DFT results

Within HSE06, Hf4 N8 Sn1 Zr1 (Amm2) (+2.4% uniaxial strain along [010]) is found to have a calculated minimum direct band gap of 1.459 eV. Within PBEsol, Al6 Fe1 Zn2 (P-62m) (+1% biaxial strain in the (0001) plane, other dimensions held) is found to have an electronic density of states near the Fermi level (within about 0.2 eV) of 0.429 states/eV per atom, a strain energy per atom of 2.163 meV/atom and a mean in-plane stress (negative in compression) of 2.468 GPa. Within HSE06, O2 Sc1 (C2/m) (+2.4% biaxial strain in the (001) plane) (remark: doubtful: the k-points may have missed a band edge, or a crossing of bands) is found to have an average electron effective mass of 1.56 m0. CsRbCdNiF6 (F-43m) (spins alternating (001) planes) was studied in MS0 (remark: doubtful: it includes the strain energy of another functional's geometry), where its total energy relative to the FM-initialised calculation equals -6.35 meV per Ni atom. Within r²SCAN, PdFe2CoNi (P4mm) is found to have a magnetic moment of 1.8 μB per atom. Al7 Cd2 Y3 (R-3m) was studied in PBEsol, where its V/N equals 20 A^3/atom. Within PET-MAD-S 1.6 (machine-learned potential), Zr12In2BiPb (Fm-3) (remark: without LO-TO splitting) is found to have a highest-frequency Γ mode without LO–TO splitting of 203 cm⁻¹. Within rVV10, C12H16NiO2S8 (P-1) (remark: doubtful) is found to have a direction-averaged hole mass mh (harmonic mean) of 1.748 m0. In3 Mn1 Ru2 (P4/mmm) was studied in r²SCAN, where its electronic density of states near the Fermi level (within about 0.2 eV) equals 0.416 states/eV per atom, its electron spin polarization in an energy window around EF equals -27.82 %, its GH equals 67.17 GPa, its VRH-averaged elastic modulus E equals 172.5 GPa, its elastic constant C11 equals 190.6 GPa and its elastic constant C12 equals 105.7 GPa. Hg1 Se2 Te2 Zn3 (Amm2) was studied in PET-OMat-S (machine-learned potential), where its lowest optical phonon frequency at Γ (imaginary shown as negative) equals 23.44 cm⁻¹. C15H10Te2 (P-1) was studied in r²SCAN+D3(BJ), where its calculated E_gap equals 0.5 eV. Se1 Si1 V1 (P4/nmm) was studied in HSE06, where its calculated E_gap equals 0.0 eV. Within HSEsol+SOC, Bi1 Th1 (R-3m) is found to have an electronic density of states near the Fermi level (within about 0.4 eV) of 0.890 states/eV per atom. Ni5 Os4 (I4/mmm) was studied in r²SCAN, where its bulk modulus B0 equals 295 GPa. Mo1 Zn1 (I4/mmm) (+2% biaxial strain in the (100) plane, other dimensions held) was studied in r²SCAN, where its calculated E_gap equals 0.0 eV. Within PBEsol+SOC, La2ZnSi (P4/mmm) (remark: doubtful) is found to have an electronic density of states near the Fermi level (within about 0.2 eV) of 0.560 states/eV per atom.